Simulation summary

crystal  symmetry  system  functional  remark  result
sinoite (disilicon dinitride oxide)  -  interstitial hydrogen (H_i) diffusion, path: the lowest for long-range travel along one line, charge -1  DFT (PBEsol)  a rival form or path lies close; not checked against measurements  activation volume for migration (positive when the barrier increases with pressure) -3.6 Å3; strain derivative of the migration barrier for biaxial strain in the (001) plane (tensile positive) 66 meV/%; strain sensitivity of the diffusion (migration) barrier, ∂E_m/∂ε, uniaxial stress along [100], tension positive 63 meV/%
α-quartz SiO2  P3221  interstitial Pt, charge -1, spin 1/2, about C1 symmetry, nucleus: O with 2 Si at 1.60 to 1.63 Å, 3.17 Å from the atom with the most spin  hybrid DFT (HSE06)  this charge is never the stable one  p-projected spin magnetization within the atom's PAW sphere 0.009 electrons
Pt(acac)2 adsorbed on hydroxylated α-Al2O3(0001), with 15.3 bridging OH per nm²  -  coverage 0.73 per nm², intact  RPBE-D3//r²SCAN+rVV10  not checked against measurements  electronic adsorption energy ΔE_ads, exothermic negative -1.68 eV
superlattice of alternating (110) layers of perovskite SrTiO3 and CaZrO3  -  1 and 1 cation planes in turn, stress-free, space group Ccc2, pseudocubic axes a ≤ b  DFT (PBEsol)  not checked against measurements; the cell is polar, so this may be a frozen ferroelectric's response; omits the quantum motion that keeps real SrTiO3 non-polar  ionic polarisation using formal charges 27.9 μC/cm2
amorphous InGaZnO4 (a-InGaZnO4)  -  Ga atom (bonded to 4 O; 3.83 Å from the defect) at an O vacancy holding one H (charge +1; as H on metal; the missing O was bonded to 1 In, 1 Ga and 1 Zn; nearest metals Zn at 2.0 Å, Ga at 2.0 Å, In at 2.5 Å, Ga at 2.7 Å and Ga at 3.1 Å)  DFT (r2SCAN)  not checked against measurements; a learned potential made the glass; without the cell's charged background, about 0.2 eV higher per unit of positive charge; with the core hole its sign may differ  initial-state Ga 1s core-level binding energy shift relative to the Ga average in the defect-free film -0.05 eV; initial-state contribution to the Ga 1s binding energy shift, referenced to the same atom with no defect present -0.11 eV
non-crystalline HfO2 with 6.7 surface OH groups per square nanometer  -  reaction Si(nPr)(OMe)3 → Si(nPr)(OMe)2* + OMe* (with further changes of bonds; Si(nPr)(OMe)3 = trimethoxy(propyl)silane), 1.19 nm² cell, gas at 10 Pa  transition-state theory on r²SCAN+rVV10  this method missed its lab check on sticking probabilities; a lower path may exist; one patch of a glass that a learned potential made; with estimated vibrations  log10 A (s⁻¹), reaction from the adsorbed state, 250 °C 10.6; log10 of the rate constant from the adsorbed state in s⁻¹ at 250 °C 2.9
orthorhombic titanium monosilicide (TiSi)  #62  freestanding [001]-oriented nanowire, 0.48 nm in diameter,, 6 atoms per repeat, as Ti3Si3  RPBE on rescaled r²SCAN geometries  not checked against measurements; partly reconstructed from the ideal cut  energy per atom relative to the bulk crystal at 0 K 1.391 eV atom⁻¹; excess energy normalized by the nominal surface area at 0 K 1.76 J/m²
amorphous Ga-Zn oxide (Ga:Zn = 2:1)  -  Ga atom (bonded to 4 O; 3.57 Å from the defect) at an O vacancy (charge +2; the missing O was bonded to 3 Ga; nearest metals Ga at 2.0 Å, Ga at 2.2 Å, Ga at 2.4 Å, Zn at 3.1 Å and Ga at 3.1 Å)  DFT (r2SCAN)  such values missed their lab check; a learned potential made the glass  gallium-71 quadrupolar coupling C_Q 22.9 MHz; electric field gradient asymmetry parameter 0.37
Si substituting for Ni at the coincidence interface of NiAl(110) with two sheets of graphene  -  one solute atom per 1.04 nm², matched at 9:20 surface cells, rotated by 30°, graphene strained by 0.8% and -1.2%  rev-vdW-DF2  not checked against measurements; an idealized interface, with no sites tried inside the graphene; a lower, rearranged form isn't counted  segregation energy at the most stable site, relative to a substitutional site in bulk NiAl (negative = favorable segregation) -1.33 eV
elementary step MoO(OH)N* + H* → MoON* + H2O* on β-Mo2N(001) with mixed Mo/N termination  -  -  harmonic transition-state theory on optB88-vdW//rev-vdW-DF2  the same calculation in rev-vdW-DF2 missed its lab check on barriers; the saddle is only one stage's, and another may be higher; DFT didn't follow the whole path  log10 of the forward rate constant in s⁻¹ at 200 °C, per site at unit coverages -7.3; log10 of the forward rate constant in s⁻¹ at 300 °C, per site at unit coverages -3.7; log10 of the forward rate constant in s⁻¹ at 400 °C, per site at unit coverages -1.1; log10 of the site-normalized backward rate constant in s⁻¹ at unit coverages, 300 °C 9.2
Al0.67Sc0.33N, layered hexagonal, buckling suppressed by constraint, Ga dopant on 16.7% of cation sites  -  clamped to the wurtzite phase's (0001) plane at +3% biaxial strain, one quasi-random Al24Sc16Ga8N48 cell  HSE06 on r²SCAN+rVV10 geometries  this method missed its lab check  computed E_gap (counting any defect levels) 2.75 eV
non-crystalline TiO2 with 4.1 surface OH groups per square nanometer  -  reaction C5H7O2* + H2 → Hacac + H* at a full inhibitor layer of acetylacetone (enol) (bound by Hacac + OH* → C5H7O2* + H2O; 2.0 per nm²), 1.46 nm² cell, gas at 10 Pa  transition-state theory on ωB97M-V//r²SCAN+rVV10  r2SCAN+rVV10 missed its lab check on layers' densities and losses; one patch of a glass that a learned potential made; the loss may only thin the layer  log10 of the net rate per site in s⁻¹ at 150 °C, ignoring competing reactions -18.1; log10 of the net rate per site in s⁻¹ at 250 °C, ignoring competing reactions -13.7; log10 of the net rate per site in s⁻¹ at 350 °C, ignoring competing reactions -11.0; log10 of the net rate per site in s⁻¹ at 450 °C, ignoring competing reactions -9.0
gaseous TiCl3(NH3)  -  name: amminetrichlorotitanium  CCSD(T)//ωB97X-D3(BJ)  not checked against measurements  EA_vert 0.78 eV; adiabatic electron affinity 1.32 eV; anion vertical detachment energy 1.92 eV
1 ML H(fcc)/Ru(0001)  -  surface Ru atom (bonded to 2 H and 9 Ru; 0.1 Å below the adsorbate-free surface's top heavy atom) beside intact adsorbed NH2, coverage 0.99 per nm²  r²SCAN ΔSCF on r²SCAN+rVV10 geometries  at best metastable, as a reacted form is lower; a bond of the surface opens  E_B(Ru 3d5/2) (E_F = 0, calibrated to one experimental line) 279.66 eV; Ru 3d5/2 core-level shift with respect to the substrate line -0.34 eV; initial-state contribution to the Ru 3d5/2 core-level shift relative to the substrate peak -0.27 eV; final-state (screening) contribution to the Ru 3d5/2 binding energy shift from the substrate line -0.07 eV
Si(001)-(2×1) slab with the remaining surface sites passivated by hydrogen  -  band of the symmetric Ge-H stretch of GeH3 bonded to Ge (one mode per cell) at the reacting site after the step Ge2H6(g) → GeH3* + GeH3* (at neighbouring atoms of two dimers in one row (bare Si and bare Ge)), 2.4 nm² cell  DFT (PBEsol)  the product may have lower forms  mean bond distance of the stretching bonds 1.537 Å
iridium (Ir)  -  Nb_Ir  DFT (PBEsol)  this method missed its lab check  relaxation volume 2.6 Å3; formation energy sensitivity to equibiaxial tensile strain in the (111) plane, ∂E_form/∂ε -93 meV/%; strain derivative of the defect formation energy under uniaxial tension along [100] -27 meV/%
two-atom system of uncharged Be and Pt in free space  -  lowest electronic state found, head-on collision, by centre-of-mass energy  scalar-relativistic ωB97M-V  not checked against measurements  distance of closest approach at 300 eV 0.588 Å; distance of closest approach at 1000 eV 0.3937 Å; distance of closest approach at 3000 eV 0.2522 Å
the gas-phase dissociative electron attachment e⁻ + In(SH) → In⁻ + SH  -  -  PBE0-D3(BJ)//ωB97X-D3(BJ)  not checked against measurements; an atom's spin-orbit lowering may be too small  thermodynamic threshold (T = 0 K) 2.82 eV
Σ7 (321)[-111] symmetric tilt grain boundary in fcc Al  -  pulled along its normal at 0 K with the lateral lattice held, 52-site bicrystal 4.9 Å across at its narrowest with boundaries 14 Å apart, 450 eV cutoff, strain counted from the clean bicrystal's length, tension positive  DFT (PBEsol)  -  normal stress σ at a strain of 18% 9.4 GPa; normal stress σ at a strain of 18.75% 9.6 GPa
formation of Hhfac* and CH3CH2O* from hfac* and CH3CH2OH* on Rh(111)  -  Hhfac: hexafluoroacetylacetone (enol), hfac: hexafluoroacetylacetonate  r²SCAN+rVV10//rev-vdW-DF2  not checked against measurements; the slab's lower magnetic state isn't used  reaction energy at infinite separation of the adsorbed species -0.20 eV
magnesium oxide (MgO)  -  As_O  hybrid DFT (HSE06)  the host's gap may be too narrow; not checked against measurements  transition level (3+/1+) above E_v 1.86 eV; transition level (3+/1+) below E_c 4.67 eV; donor level (1+/0) above E_v 2.44 eV; donor level (1+/0) below E_c 4.10 eV; acceptor level (0/1−) above E_v 3.33 eV; acceptor level (0/1−) below E_c 3.21 eV
NH3(ads) on Mo(110)  -  -  detailed balance with unit sticking on RPBE//rev-vdW-DF2  the same calculation in rev-vdW-DF2 missed its lab check on binding energies  log10 of the desorption rate constant in s⁻¹ at 200 °C 9.1; log10 of the desorption rate constant in s⁻¹ at 300 °C 10.2; log10 of the desorption rate constant in s⁻¹ at 400 °C 10.8
the gas-phase ligand exchange Ni(CH2CHCH2)Cp + Al(CH3)3 → Ni(CH3)Cp + Al(CH2CHCH2)(CH3)2  -  -  ωB97M-V//ωB97X-D3(BJ)  not checked against measurements  enthalpy change of the reaction at 298 K 96.7 kJ/mol; ΔG of reaction at 100 °C and 1 bar 81.5 kJ/mol; ΔG of reaction at 200 °C and 1 bar 77.0 kJ/mol; ΔG of reaction at 300 °C and 1 bar 72.4 kJ/mol; ΔG of reaction at 400 °C and 1 bar 67.8 kJ/mol
a 4-atom Ti cluster on bare θ-TaN(0001), ending in Ta  -  lowest form found, unreacted with the surface  DFT (PBEsol)  the same calculation in r2SCAN+rVV10 missed its lab check  per-atom dissociation energy of the supported cluster into isolated adatoms 0.18 eV; binding energy of one atom to the rest of the adsorbed cluster, relative to an isolated adatom (positive if bound) 0.06 eV; formation energy per metal atom (reference: bulk metal) -0.03 eV; binding energy per atom relative to free atoms (positive = bound) 5.85 eV; dissociation energy into adsorbed 2-atom and 2-atom clusters 0.39 eV
4H-SiC  P63mc  Be on C's site, 4H polytype, quasi-cubic (k) C site, charge +4, Be relaxed off the site, like an interstitial beside a vacancy, no free-carrier scattering, 1e20 defects/cm³  PBEsol (partly with r²SCAN force constants) + T-matrix and Boltzmann transport  the same calculation in r2SCAN missed its lab check on dopants that give free carriers; the defect's scattering is probably a little low; from a small supercell, whose images affect the defect strongly  lattice thermal conductivity perpendicular to the c axis at 300 K 182 W m⁻¹ K⁻¹; κ_L ∥ c at 300 K 165 W m⁻¹ K⁻¹
amorphous Si3N4 with 4.3 NH2 and 4.3 NH per nm²  -  inhibitor layer of CF3C2H4SH (bound by CF3C2H4SH + NH2* → C3H4SF3* + NH3), 1.16 nm² cell  rev-vdW-DF2//r²SCAN+rVV10  r2SCAN+rVV10 missed its lab check on layers' densities and losses; one patch of a glass that a learned potential made; the slab has a lower form; this layer may not form  saturation density of molecules, until sites are exhausted or further molecules bind over 0.6 eV more weakly than the first 3.4 molecules per nm²
gallium nitride (GaN)  -  Co_i  DD-RSH-CAM  a lower state may be missing; this method missed its lab check on levels  ZPL (h⁺ capture at q = +1) 2.27 eV; relaxation energy for hole capture in charge state +1 0.66 eV; mean phonon energy ħω for hole capture at q = +1 74 meV; Huang–Rhys factor (lower bound) for hole capture in the +1 charge state 8.9; classical barrier height E_b for nonradiative h⁺ capture at q = +1 0.99 eV; emission peak energy for radiative hole capture in charge state +1 1.61 eV
splitting of chemisorbed SiH2Cl into adsorbed SiHCl and a hydrogen adatom on Si-terminated C54-type TiSi2(111)  -  -  rev-vdW-DF2  not checked against measurements  reaction energy at infinite separation of the adsorbed species -0.24 eV
chlorine-modified In2O3(111) (bixbyite, bare starting surface, 5.1 substitutions/nm², each replacing one O with 2 Cl)  -  removal of one surface atom as InCl3(g), 1.78 nm² cell  HSE06//r²SCAN+rVV10  not checked against measurements; a rebuilt layer, which a real surface needn't reach; an upper bound  minimum removal energy over the sites sampled, any ligands coming from the surface 0.33 eV
amorphous 5:1:3 indium-gallium-zinc oxide  -  O atom (neighbours In at 1.99 Å (which has 5 O), In at 2.04 Å (6 O), In at 2.11 Å (6 O)), defect-free, quenched sample 4  r²SCAN ΔSCF  not checked against measurements; a learned potential made the glass  ΔBE(O 1s) relative to the O mean in the defect-free film -0.26 eV
the gas-phase reaction Hf(N(CH3)2)3Cp + HOSiH2OSiH2OH → Hf(OSiH2OSiH2OH)(N(CH3)2)3 + CpH  -  second reactant: a molecular model of a pair of neighbouring silanols; surface modeled: silica  PBE0-D3(BJ)//ωB97X-D3(BJ)  not checked against measurements; a proton relay through the neighboring OH wasn't searched, and can be far lower; another of the model's groups binds in the highest saddle, which may lie too low  enthalpic barrier at 298 K from infinitely separated reactants along the singlet reaction path 8.3 kJ/mol
amorphous oxide of In and Ga in the atomic ratio 1:5  -  Ga atom (with a share of the trapped electrons; neighbours O at 1.92, 1.95 and 2.20 Å; nearest metal Ga at 2.81 Å; 1.52 Å from the defect) at an O vacancy holding one H (charge -1; as H on metal; the missing O was bonded to 1 In and 3 Ga; nearest metals Ga at 1.5 Å, Ga at 2.1 Å, Ga at 2.1 Å, In at 2.3 Å and In at 3.5 Å)  LAK ΔSCF on r²SCAN geometries  not checked against measurements; a learned potential made the glass; metals trap two of the electrons, and in HSE06 such forms are almost never as stable as charge +1; without the cell's charged background, about 0.2 eV higher per unit of positive charge  ΔBE(Ga 2p) relative to the Ga mean in the defect-free film -0.41 eV